DFT results

When an extra Mg atom in fluorosilicate glass (SiOF) with 7% F (mean over cells' lowest sites) is calculated with HSE06 on r2SCAN geometries (remark: not checked against measurements; the glass is a bond-switching model), the (0/+2) CTL above the VBM is 4.59 eV. We ran RPBE//rev-vdW-DF2 on splitting of RuH(PF2)2(PF3)2* into co-products RuH(PF2)2(PF3)* and PF3* on the (0001) face of ruthenium (remark: a bond is so stretched that an adsorbate may be little more than its pieces; the barrier may be far too high, as the path may not begin at the reactant's lowest pose; the path may not begin at the reactant's pose) and found that its ETS − EIS, with the adsorbed reactant as initial state is 0.63 eV. When interstitial Pt in α-quartz SiO2 (P3221) (net spin 1 μB at charge -1 and 0 μB at charge -2, in a metastable form at charge -2) is calculated with HISS (remark: one charge is never the lowest (negative U); such values missed their lab check), the luminescence band width at 0 K for capture of a hole by the defect with charge -2 is 0.54 eV. When W (Im-3m) is calculated with RPBE on rescaled r2SCAN geometries (remark: not checked against measurements), the ballistic conductance per cross-sectional area of the bulk crystal for [001] transport at 300 K is 0.901 ×10¹⁵ S/m². We ran r²SCAN on an O atom (bonded to 3 In and 1 Ga; 2.86 Å from the defect) at interstitial H (charge +1; as a hydroxyl; nearest metals In at 2.6 Å, In at 2.6 Å, In at 2.8 Å, Ga at 3.3 Å and In at 3.3 Å) in amorphous InGaZnO4 (remark: not checked against measurements; a learned potential made the glass; without the cell's charged background, about 0.2 eV higher per unit of positive charge; with the core hole its sign may differ) and found that its initial-state contribution to the O 1s binding energy shift from the average over O atoms in the defect-free film is -0.38 eV and its initial-state O 1s core-level binding energy shift relative to the same atom in the defect-free structure is 0.18 eV. When a substitutional Co impurity at the N site in HfN (hafnium nitride) (Fm-3m, no. 225) is calculated with optB86b-vdW on r2SCAN geometries (remark: not checked against measurements), the Co impurity formation energy, referenced to bulk Co and N2 is 5.16 eV. We ran ωB97M-V without VV10//ωB97X-D3(BJ) on gaseous Al(OAc)2 (name: bis(acetato)aluminium) and found that its total dipole moment is 2.28 D. We ran ωB97M-V with measured sublimation enthalpies on the reaction MoI4(g) + SiH4(g) → Mo(s) + SiI4(g) + 2 H2(g) (remark: this method missed its lab check) and found that its reaction enthalpy ΔH at T = 298 K is -2.85 eV.